rhombohedral CrVO3 (space group No. 148), at T = 300 K by r2SCAN+U -> lattice thermal conductivity (a) 33 W/(m K), lattice thermal conductivity (b) 33 W/(m K), lattice thermal conductivity (c) 36 W/(m K)
rhombohedral LiTaTeO6 (space group No. 146), at T = 300 K by r²SCAN -> lattice thermal conductivity (a) 12 W/(m K), lattice thermal conductivity (b) 12 W/(m K), lattice thermal conductivity (c) 17 W/(m K)
Ca2InOsO6 (space group P21/c), at 600 K by r²SCAN -> lattice thermal conductivity (a) 2.8 W/(m K), lattice thermal conductivity (b) 2.9 W/(m K), lattice thermal conductivity (c) 2.9 W/(m K)
orthorhombic Rb2PtAs2 (space group No. 63), at T = 300 K by r2SCAN+rVV10 -> lattice thermal conductivity 0.61 W/(m K), isotopically pure lattice thermal conductivity 0.61 W/(m K), lattice thermal conductivity in 100 nm grains 0.49 W/(m K), lattice thermal diffusivity 0.45 mm²/s, isochoric heat capacity 1.35 MJ/(m³ K), heat capacity weighted anharmonic linewidth percent of frequency 5.7